* Au3Cd (P63/mmc), wavelength: 633, thickness: 10: DFT-PBEsol lowest of the three principal plasma energies 7.22 eV, plasma frequency anisotropy ωp,mid/ωp,max along the principal axes 0.83, reflectance (633 nm) 84 %, negative of the ratio of the real to the imaginary part of the permittivity at 633 nm 2.64, CIE L* 87, a* 4
* tetragonal KPt2Si2 (P4/nmm, #129), wavelength: 633, thickness: 10: DFT-r2SCAN lowest of the three principal plasma energies 2.59 eV, plasma frequency anisotropy ωp,mid/ωp,max along the principal axes 1, reflectance (633 nm) 68 %, negative of the ratio of the real to the imaginary part of the permittivity at 633 nm 0.67, CIE L* 85, a* -4
* rhombohedral Ag2I3Br4 (R-3m, #166), wavelength: 288, thickness: 10: DFT-r2SCAN lowest of the three principal plasma energies 1.11 eV, transparency bandwidth above the lowest plasmon energy 0.60 eV, reflectance (288 nm) 23 %, negative of the ratio of the real to the imaginary part of the permittivity at 288 nm 0.00, CIE L* 57, a* 5
* Hf3SnC (Pm-3m), wavelength: 633, thickness: 10: DFT-PBEsol lowest of the three principal plasma energies 3.54 eV, negative of the ratio of the real to the imaginary part of the permittivity at 633 nm 0.00, width of the hyperbolic energy window 0.00 eV
* LuCuSi (P63/mmc), wavelength: 633, thickness: 10: DFT-PBEsol lowest of the three principal plasma energies 2.72 eV, plasma frequency anisotropy ωp,mid/ωp,max along the principal axes 1, reflectance (633 nm) 66 %, negative of the ratio of the real to the imaginary part of the permittivity at 633 nm 0.68, CIE L* 77, a* 8
* tetragonal KBaBi2O6 (I-42m, #121): r2SCAN+rVV10 lowest of the three principal plasma energies 3.84 eV, solar-weighted absorptance of a planar surface 58 %, negative of the ratio of the real to the imaginary part of the permittivity at 633 nm 0.00, reflectance (633 nm) 6 %
* rutile-type TaO2: r2SCAN+rVV10 lowest of the three principal plasma energies 3.01 eV, solar-weighted absorptance of a planar surface 53 %, negative of the ratio of the real to the imaginary part of the permittivity at 633 nm 1.09, reflectance (633 nm) 36 %
* tetragonal ThPt2 (I4/mmm, #139): DFT-r2SCAN lowest of the three principal plasma energies 4.32 eV, solar-weighted absorptance of a planar surface 48 %, negative of the ratio of the real to the imaginary part of the permittivity at 633 nm 0.00, reflectance (633 nm) 53 %, visible light transmittance of a film 10 nm thick 20 %
* LuHf2Ru3Si3 (Amm2), wavelength: 633, thickness: 10: r2SCAN+rVV10 lowest of the three principal plasma energies 1.43 eV, plasma frequency anisotropy ωp,mid/ωp,max along the principal axes 0.28, reflectance (633 nm) 49 %, negative of the ratio of the real to the imaginary part of the permittivity at 633 nm 0.00, CIE L* 76, a* -1
* trigonal CaMg6B2 (P3m1, #156), wavelength: 800, thickness: 10: DFT-PBEsol lowest of the three principal plasma energies 3.31 eV, reflectance (800 nm) 88 %, negative of the ratio of the real to the imaginary part of the permittivity at 800 nm 2.01, CIE L* 94, a* 0.00, b* 2
* trigonal NbMo5 (P-3m1, #164), wavelength: 633, thickness: 10: DFT-r2SCAN lowest of the three principal plasma energies 7.97 eV, plasma frequency anisotropy ωp,mid/ωp,max along the principal axes 0.99, reflectance (633 nm) 59 %, negative of the ratio of the real to the imaginary part of the permittivity at 633 nm 0.02, CIE L* 82, a* -1
* orthorhombic CaZn (Cmcm, #63), wavelength: 555, thickness: 10: DFT-PBEsol lowest of the three principal plasma energies 3.74 eV, plasma frequency anisotropy ωp,mid/ωp,max along the principal axes 0.80, reflectance (555 nm) 73 %, negative of the ratio of the real to the imaginary part of the permittivity at 555 nm 1.51, CIE L* 88, a* -3
* orthorhombic IrBr2F2 (Cmmm, #65): DFT-r2SCAN lowest of the three principal plasma energies 2.01 eV, solar-weighted absorptance of a planar surface 74 %, negative of the ratio of the real to the imaginary part of the permittivity at 633 nm 0.00, reflectance (633 nm) 22 %, visible light transmittance of a film 10 nm thick 75 %
* orthorhombic Sr2Zn3 (Immm, #71), wavelength: 555, thickness: 10: DFT-PBEsol lowest of the three principal plasma energies 2.91 eV, plasma frequency anisotropy ωp,mid/ωp,max along the principal axes 0.93, reflectance (555 nm) 65 %, negative of the ratio of the real to the imaginary part of the permittivity at 555 nm 1.08, CIE L* 84, a* -2
* ScGeSi (Cmcm), wavelength: 633, thickness: 10: DFT-PBEsol lowest of the three principal plasma energies 4.67 eV, reflectance (633 nm) 59 %, negative of the ratio of the real to the imaginary part of the permittivity at 633 nm 0.15, CIE L* 80, a* 1, b* 1
* orthorhombic RaAc2Te3S3 (Pmmn, #59), wavelength: 1064, thickness: 10: DFT-r2SCAN lowest of the three principal plasma energies 0.11 eV, plasma frequency anisotropy ωp,mid/ωp,max along the principal axes 0.96, transparency bandwidth above the lowest plasmon energy 0.38 eV, reflectance (1064 nm) 70 %, negative of the ratio of the real to the imaginary part of the permittivity at 1064 nm 6.51, CIE L* 79
* rhombohedral Mg2Pt2SnSb (R3m, #160): DFT-r2SCAN lowest of the three principal plasma energies 5.65 eV, solar-weighted absorptance of a planar surface 30 %, negative of the ratio of the real to the imaginary part of the permittivity at 633 nm 2.47, reflectance (633 nm) 80 %, visible light transmittance of a film 10 nm thick 69 %
* trigonal BaPd3Te2 (P321, #150): DFT-r2SCAN lowest of the three principal plasma energies 2.54 eV
* tetragonal Sr3Cu2O4Br2 (I4/mmm, #139): DFT-r2SCAN lowest of the three principal plasma energies 0.05 eV, solar-weighted absorptance of a planar surface 71 %, negative of the ratio of the real to the imaginary part of the permittivity at 633 nm 0.00, reflectance (633 nm) 11 %, reflectance contrast between polarisations at 633 nm 1 points
* hexagonal OsB2 (P63/mmc, #194), wavelength: 208, thickness: 10: DFT-r2SCAN lowest of the three principal plasma energies 3.18 eV, plasma frequency anisotropy ωp,mid/ωp,max along the principal axes 0.62, reflectance (208 nm) 47 %, negative of the ratio of the real to the imaginary part of the permittivity at 208 nm 0.00, CIE L* 74, a* -2
* Zr2CuP2 (P63/mmc), wavelength: 633, thickness: 10: DFT-PBEsol lowest of the three principal plasma energies 4.46 eV, plasma frequency anisotropy ωp,mid/ωp,max along the principal axes 0.87, reflectance (633 nm) 50 %, negative of the ratio of the real to the imaginary part of the permittivity at 633 nm 0.00, CIE L* 76, a* 0.00
* C14 Laves phase Na2Ba, wavelength: 633, thickness: 10: DFT-r2SCAN lowest of the three principal plasma energies 1.90 eV, plasma frequency anisotropy ωp,mid/ωp,max along the principal axes 1, reflectance (633 nm) 76 %, negative of the ratio of the real to the imaginary part of the permittivity at 633 nm 1.98, CIE L* 89, a* -3
* orthorhombic Cr3C2 (Cmcm, #63), wavelength: 633, thickness: 10: DFT-PBEsol lowest of the three principal plasma energies 3.23 eV, reflectance (633 nm) 64 %, negative of the ratio of the real to the imaginary part of the permittivity at 633 nm 0.30, CIE L* 81, a* 3, b* 4
* rhombohedral Ca2N (R-3m, #166): r2SCAN+rVV10 lowest of the three principal plasma energies 0.90 eV, solar-weighted absorptance of a planar surface 67 %, negative of the ratio of the real to the imaginary part of the permittivity at 633 nm 0.00, reflectance (633 nm) 17 %
* tetragonal Ca2BrF2 (P4/nmm, #129): DFT-r2SCAN lowest of the three principal plasma energies 0.00 eV, solar-weighted absorptance of a planar surface 71 %, negative of the ratio of the real to the imaginary part of the permittivity at 1550 nm 4.59, reflectance (1550 nm) 64 %, reflectance contrast between polarisations at 1550 nm 81 points
* tetragonal RbIr4Si3 (P4/mmm, #123), wavelength: 633, thickness: 10: DFT-r2SCAN lowest of the three principal plasma energies 1.84 eV, reflectance (633 nm) 53 %, negative of the ratio of the real to the imaginary part of the permittivity at 633 nm 0.00, CIE L* 75, a* 4, b* 5
* hexagonal Ca7NiGe (P-6m2, #187), wavelength: 633, thickness: 10: DFT-PBEsol lowest of the three principal plasma energies 2.92 eV, plasma frequency anisotropy ωp,mid/ωp,max along the principal axes 1, transparency bandwidth above the lowest plasmon energy 0.00 eV, reflectance (633 nm) 65 %, negative of the ratio of the real to the imaginary part of the permittivity at 633 nm 1.18, CIE L* 83
* tetragonal Hg3Se (P4/mmm, #123), wavelength: 633, thickness: 10: DFT-r2SCAN lowest of the three principal plasma energies 2.02 eV, reflectance (633 nm) 53 %, negative of the ratio of the real to the imaginary part of the permittivity at 633 nm 0.21, CIE L* 78, a* -1, b* -3
* tetragonal Rb2AuTl (I4/mmm, #139): DFT-r2SCAN lowest of the three principal plasma energies 1.94 eV, solar-weighted absorptance of a planar surface 61 %, negative of the ratio of the real to the imaginary part of the permittivity at 633 nm 0.00, reflectance (633 nm) 23 %, visible light transmittance of a film 10 nm thick 63 %, reflectance contrast between polarisations at 633 nm 26 points
* Cs7AuC58 (P2/m), wavelength: 633, thickness: 10: DFT-PBEsol lowest of the three principal plasma energies 0.79 eV, plasma frequency anisotropy ωp,mid/ωp,max along the principal axes 0.91, transparency bandwidth above the lowest plasmon energy 0.36 eV, reflectance (633 nm) 14 %, negative of the ratio of the real to the imaginary part of the permittivity at 633 nm 0.00, CIE L* 35
* orthorhombic KCu6Se6 (Fmmm, #69), wavelength: 633, thickness: 10: DFT-r2SCAN lowest of the three principal plasma energies 0.63 eV, plasma frequency anisotropy ωp,mid/ωp,max along the principal axes 0.93, transparency bandwidth above the lowest plasmon energy 0.29 eV, reflectance (633 nm) 10 %, negative of the ratio of the real to the imaginary part of the permittivity at 633 nm 0.00, CIE L* 40
* trigonal Sn5Sb4Te3 (P3m1, #156), wavelength: 633, thickness: 10: DFT-r2SCAN lowest of the three principal plasma energies 4.22 eV, plasma frequency anisotropy ωp,mid/ωp,max along the principal axes 1, reflectance (633 nm) 77 %, negative of the ratio of the real to the imaginary part of the permittivity at 633 nm 0.81, CIE L* 91, a* -1